{"compound": "Ba1 Cd1 O7 P2", "space_group": "P-1, No. 2", "system": "S atom occupying an O lattice site (site 2 of 7), substitution level 1/28", "method": "hybrid DFT (HSE06)", "lattice constant a [Å]": 5.786, "lattice constant b [Å]": 7.137, "lattice constant c [Å]": 7.749, "mean distance from the doped site to its nearest neighbour [Å]": 2.032, "change in volume per atom [%]": 3.162}
{"compound": "Er-Co-Ga compound ErCoGa5", "space_group": "P4/mmm, No. 123", "measured": "a = 4.181, c = 6.756 Å (HoCoGa5 type)", "method": "DFT-PBEsol", "lattice constant a [Å]": 4.135, "lattice constant c [Å]": 6.688}